Computed values

Formula  System  Theory  Remark  Thermodynamic energy threshold E$_{thr}$ at 0 K [eV]
reaction SbCl$_2$(NCO)(g) + e⁻ → SbCl(NCO)⁺(g) + Cl⁻(g) + e⁻  -  B2GP-PLYP-D3(BJ)//ωB97X-D3(BJ)  not checked against measurements  7.94
gas-phase dissociative ionization e⁻ + TiEtCl2 → TiCl2 + C2H5⁺ + 2 e⁻  -  PBE0-D3(BJ)//ωB97X-D3(BJ)  not checked against measurements  10.49
gas-phase dissociative electron attachment e⁻ + Ga(C5Me5)Me2 → Ga(C5Me5)Me⁻ (rearranged) + CH3  -  PBE0-D3(BJ)//ωB97X-D3(BJ)  not checked against measurements  1.58
the gas-phase ion-pair formation e⁻ + SeH(CF3) → SeH⁻ + CF3⁺ + e⁻  -  r2SCAN-D4//ωB97X-D3(BJ)  not checked against measurements  9.59
dissociative electron capture by gaseous MoO$_2$ClI to give MoO$_2$I⁻ and atomic chlorine  -  B2GP-PLYP-D3(BJ)//ωB97X-D3(BJ)  not checked against measurements  1.94
gas-phase dissociative ionization e⁻ + SiMe2(NiPr2) → SiMe2⁺ + NiPr2 + 2 e⁻  -  B2GP-PLYP-D3(BJ)//ωB97X-D3(BJ)  not checked against measurements  10.49
dissociative (e,2e) reaction of gas-phase SnH$_2$(OH$_2$) leading to neutral SnH(OH$_2$) and the H⁺ ion  -  B2GP-PLYP-D3(BJ)//ωB97X-D3(BJ)  not checked against measurements  16.23
the gas-phase dissociative ionization e⁻ + CH2CN → CHCN + H⁺ + 2 e⁻  parent molecule: cyanomethyl radical  CCSD(T)//ωB97X-D3(BJ)  not checked against measurements  18.05
the gas-phase ion-pair formation e⁻ + PO(OMe)2 → P(OMe)2⁺ + O⁻ + e⁻  -  ωB97M-V//ωB97X-D3(BJ)  not checked against measurements  10.22
gas-phase dissociative ionization e⁻ + TiCl3(NEt2) → TiCl3 + NEt2⁺ (rearranged) + 2 e⁻  -  r2SCAN-D4//ωB97X-D3(BJ)  not checked against measurements  8.44
gas-phase dissociative electron attachment e⁻ + Ru(CO)2(CNMe) → Ru(CO)2 + CNMe⁻ (as loosely held pieces)  CNMe: methyl isocyanide  B2GP-PLYP-D3(BJ)//ωB97X-D3(BJ)  not checked against measurements  2.19
electron-attachment-induced cleavage of vapor-phase RuClBr into neutral RuBr and the atomic chlorine anion  -  PBE0-D3(BJ)//ωB97X-D3(BJ)  not checked against measurements  0.39
gas-phase dissociative electron attachment e⁻ + SiHMeCl2 → SiHCl2⁻ + CH3  -  PBE0-D3(BJ)//ωB97X-D3(BJ)  not checked against measurements  1.59
the gas-phase dissociative ionization e⁻ + RhBr(CO)2 → Rh(CO)2 + Br⁺ + 2 e⁻  -  ωB97M-V//ωB97X-D3(BJ)  not checked against measurements  14.80
gas-phase dissociative electron attachment e⁻ + MoCpCl(CO)2 → MoCl(CO)2⁻ + Cp  -  r2SCAN-D4//ωB97X-D3(BJ)  not checked against measurements; a ground state's spin is unsure  1.34
gas-phase electron-impact dissociative ionization e + GeH$_3$Cl → GeH$_3$⁺ + Cl + 2e  -  CCSD(T)//ωB97X-D3(BJ)  not checked against measurements  12.05
dissociative (e,2e) ionization of gas-phase V(NH$_2$)$_2$ to NH$_2$⁺ and neutral V(NH$_2$)  -  B2GP-PLYP-D3(BJ)//ωB97X-D3(BJ)  not checked against measurements  14.85
gas-phase dissociative attachment (e + MoCl$_2$(OH) → OH⁻ + MoCl$_2$)  -  CCSD(T)//ωB97X-D3(BJ)  not checked against measurements  2.52
gas-phase ion-pair formation e⁻ + GeH3Et → GeH3⁻ + C2H5⁺ + e⁻  -  CCSD(T)//ωB97X-D3(BJ)  not checked against measurements  9.67
gas-phase ion-pair formation e⁻ + CH2=CMeCOOMe → CH3C(CH2)CO2⁻ + CH3⁺ + e⁻  parent molecule: methyl methacrylate  ωB97M-V//ωB97X-D3(BJ)  not checked against measurements  10.09
gas-phase dissociative electron attachment e⁻ + FeCp(SiH3)(CO)2 → FeCp(CO)2⁻ + SiH3  -  PBE0-D3(BJ)//ωB97X-D3(BJ)  not checked against measurements  1.28
electron-attachment-induced cleavage of vapor-phase BCl(OH) into neutral B(OH) and the atomic chlorine anion  -  B2GP-PLYP-D3(BJ)//ωB97X-D3(BJ)  not checked against measurements  -0.35
dissociative electron capture by gaseous AsOBr to give AsO⁻ and atomic bromine  -  r2SCAN-D4//ωB97X-D3(BJ)  not checked against measurements  1.54
gas-phase ion-pair formation e⁻ + CrMe2 → CrMe⁺ + CH3⁻ + e⁻  -  PBE0-D3(BJ)//ωB97X-D3(BJ)  not checked against measurements  9.37